monoclinic ZrO2, substitutional selenium impurity at the oxygen site (Se(O)), O site type: 3 × Zr at mean 2.09 Å, spin polarization 0 μB at q = 0 and 1 μB at q = -1 | r2SCAN (remark: one charge would lose its carrier to a band; such values missed their lab check) | ΔE_rel at q = 0, initial geometry q = -1: 0.57 eV | S (q = 0, from the q = -1 geometry): 11 | effective mode energy in charge state 0, one-dimensional 0/-1 configuration coordinate: 39 meV | effective mode energy in charge state -1, one-dimensional 0/-1 configuration coordinate: 26 meV
Si-I, sulfur–germanium defect pair (S(Si)–Ge(Si)), spin magnetic moments of 1 and 0 μB in charge states +1 and 0, respectively | DD-r2SCAN (remark: such values missed their lab check) | ΔE_rel at q = +1, initial geometry q = 0: 0.05 eV | S (q = +1, from the q = 0 geometry): 2.2 | effective mode energy in charge state +1, one-dimensional +1/0 configuration coordinate: 22 meV | ΔE_rel at q = 0, initial geometry q = +1: 0.04 eV | S (q = 0, from the q = +1 geometry): 2.3 | effective mode energy in charge state 0, one-dimensional +1/0 configuration coordinate: 17 meV
wurtzite AlN in P63mc, Os on Al's site, net spin 2 μB at charge +3 and 1 μB at charge +2 | HSE06 (remark: such values missed their lab check) | ΔE_rel at q = +3, initial geometry q = +2: 0.69 eV | S (q = +3, from the q = +2 geometry): 16 | effective mode energy in charge state +3, one-dimensional +3/+2 configuration coordinate: 35 meV | ΔE_rel at q = +2, initial geometry q = +3: 0.70 eV | S (q = +2, from the q = +3 geometry): 16 | effective mode energy in charge state +2, one-dimensional +3/+2 configuration coordinate: 35 meV
4H-SiC, vacancy–phosphorus defect pair (V(C)–P(C)), first defect on the hexagonal (h) and second on the cubic (k) C site, net magnetic moment 0 μB when the charge is +1 and 1 μB when it is 0 | r2SCAN (remark: one charge is never the lowest (negative U); such values missed their lab check) | ΔE_rel at q = +1, initial geometry q = 0: 0.65 eV | S (q = +1, from the q = 0 geometry): 17 | effective mode energy in charge state +1, one-dimensional +1/0 configuration coordinate: 34 meV | ΔE_rel at q = 0, initial geometry q = +1: 0.52 eV | S (q = 0, from the q = +1 geometry): 16 | effective mode energy in charge state 0, one-dimensional +1/0 configuration coordinate: 28 meV
wurtzite GaN, hydrogen–silicon defect pair (H(i)–Si(Ga)), spin magnetic moments of 1 and 0 μB in charge states +1 and 0, respectively | HISS (remark: one charge is never the lowest (negative U); the pair isn't bound at some charges; such values missed their lab check) | ΔE_rel at q = +1, initial geometry q = 0: 1.28 eV | S (q = +1, from the q = 0 geometry): 24 | effective mode energy in charge state +1, one-dimensional +1/0 configuration coordinate: 51 meV | ΔE_rel at q = 0, initial geometry q = +1: 1.47 eV | S (q = 0, from the q = +1 geometry): 21 | effective mode energy in charge state 0, one-dimensional +1/0 configuration coordinate: 67 meV
bixbyite In2O3, substitutional selenium impurity at the oxygen site (Se(O)), spin magnetic moments of 0 and 1 μB in charge states +2 and +1, respectively | r2SCAN (remark: one charge is never the lowest (negative U); from an extrapolated curve; such values missed their lab check) | ΔE_rel at q = +1, initial geometry q = +2: 1.37 eV | S (q = +1, from the q = +2 geometry): 67
cubic Y2O3 in Ia-3, yttrium monovacancy (V(Y)), Y site surrounded by 6 O atoms averaging 2.28 Å away, m_tot(q = -1) = 0 μB, m_tot(q = -2) = 1 μB, q = -2 not in its ground-state configuration | HSE06 (remark: one charge is never the lowest (negative U); a lower electronic state was found; such values missed their lab check) | ΔE_rel at q = -1, initial geometry q = -2: 2.48 eV
zinc blende GaAs, substitutional palladium impurity at the gallium site (Pd(Ga)), spin magnetic moments of 2 and 1 μB in charge states -1 and -2, respectively | HISS (remark: the spin is unsure; such values missed their lab check) | ΔE_rel at q = -1, initial geometry q = -2: 0.16 eV | S (q = -1, from the q = -2 geometry): 12 | effective mode energy in charge state -1, one-dimensional -1/-2 configuration coordinate: 12 meV | ΔE_rel at q = -2, initial geometry q = -1: 0.15 eV | S (q = -2, from the q = -1 geometry): 12 | effective mode energy in charge state -2, one-dimensional -1/-2 configuration coordinate: 12 meV
β-Si3N4, silicon–boron defect pair (Si(N)–B(Si)), N site type: 3 × Si at mean 1.73 Å, spin polarization 0 μB at q = +2 and 1 μB at q = +1 | DD-r2SCAN (remark: such values missed their lab check) | ΔE_rel at q = +2, initial geometry q = +1: 1.30 eV | S (q = +2, from the q = +1 geometry): 28 | effective mode energy in charge state +2, one-dimensional +2/+1 configuration coordinate: 41 meV | ΔE_rel at q = +1, initial geometry q = +2: 1.68 eV | S (q = +1, from the q = +2 geometry): 36 | effective mode energy in charge state +1, one-dimensional +2/+1 configuration coordinate: 43 meV
InGaZnO4 in P2/m, tin–nitrogen defect pair (Sn(In)–N(O)), In and O sites in an ordered cation arrangement, the In site with 6 O neighbours (mean distance 2.19 Å), the O site with 3 In + 1 Zn (mean distance 2.12 Å), net moment of 2 μB in charge state +2 and 1 μB in charge state +1, taking the metastable configuration of charge state +1 | r2SCAN (remark: one charge is never the lowest (negative U); the pair isn't bound at some charges; one charge would lose its carrier to a band; from an extrapolated curve; such values missed their lab check) | ΔE_rel at q = +2, initial geometry q = +1: 0.56 eV | S (q = +2, from the q = +1 geometry): 18
HfZrO4 in Pc, substitutional aluminum impurity at the zirconium site (Al(Zr)), spin magnetic moments of 1 and 0 μB in charge states 0 and -1, respectively | HSE06 (remark: the same atoms are lower as another defect; from an extrapolated curve; such values missed their lab check) | ΔE_rel at q = 0, initial geometry q = -1: 1.29 eV | S (q = 0, from the q = -1 geometry): 38
α-Al2O3 in R-3c, substitutional silicon impurity at the aluminum site (Si(Al)), total magnetic moment 1 μB for q = 0 and 0 μB for q = -1, metastable configuration at q = 0 | DD-r2SCAN (remark: it has rearranged away from the named sites; one charge is never the lowest (negative U); such values missed their lab check) | ΔE_rel at q = 0, initial geometry q = -1: 2.09 eV | S (q = 0, from the q = -1 geometry): 32 | effective mode energy in charge state 0, one-dimensional 0/-1 configuration coordinate: 60 meV | ΔE_rel at q = -1, initial geometry q = 0: 2.20 eV | S (q = -1, from the q = 0 geometry): 29 | effective mode energy in charge state -1, one-dimensional 0/-1 configuration coordinate: 70 meV
diamond (C), rhodium on a lattice site (Rh(C)), spin magnetic moments of 0 and 1 μB in charge states +1 and 0, respectively | DD-r2SCAN (remark: such values missed their lab check) | ΔE_rel at q = +1, initial geometry q = 0: 0.34 eV | S (q = +1, from the q = 0 geometry): 8.9 | effective mode energy in charge state +1, one-dimensional +1/0 configuration coordinate: 38 meV | ΔE_rel at q = 0, initial geometry q = +1: 0.32 eV | S (q = 0, from the q = +1 geometry): 8.8 | effective mode energy in charge state 0, one-dimensional +1/0 configuration coordinate: 36 meV
alpha-quartz SiO2 in P3221, vacancy–germanium defect pair (V(O)–Ge(Si)), spin magnetic moments of 1 and 0 μB in charge states -1 and -2, respectively | HSE06 (remark: the same atoms are lower as another defect; such values missed their lab check) | ΔE_rel at q = -1, initial geometry q = -2: 1.44 eV | S (q = -1, from the q = -2 geometry): 51 | effective mode energy in charge state -1, one-dimensional -1/-2 configuration coordinate: 23 meV | ΔE_rel at q = -2, initial geometry q = -1: 1.48 eV | S (q = -2, from the q = -1 geometry): 48 | effective mode energy in charge state -2, one-dimensional -1/-2 configuration coordinate: 25 meV
rutile TiO2 in P42/mnm, substitutional magnesium impurity at the titanium site (Mg(Ti)), total magnetic moment 0 μB for q = 0 and 1 μB for q = -1, metastable configuration at q = -1 | HSE06 (remark: the same atoms are lower as another defect; one charge is never the lowest (negative U); depends on the cell's size; from an extrapolated curve; such values missed their lab check) | ΔE_rel at q = -1, initial geometry q = 0: 0.90 eV | S (q = -1, from the q = 0 geometry): 18
m-HfO2, hydrogen–titanium defect pair (H(i)–Ti(Hf)), total magnetic moment 0 μB for q = -1 and 1 μB for q = -2, metastable configuration at q = -1 | r2SCAN (remark: one charge is never the lowest (negative U); the pair isn't bound at some charges; such values missed their lab check) | ΔE_rel at q = -1, initial geometry q = -2: 0.92 eV | S (q = -1, from the q = -2 geometry): 17 | effective mode energy in charge state -1, one-dimensional -1/-2 configuration coordinate: 47 meV | ΔE_rel at q = -2, initial geometry q = -1: 0.94 eV | S (q = -2, from the q = -1 geometry): 18 | effective mode energy in charge state -2, one-dimensional -1/-2 configuration coordinate: 46 meV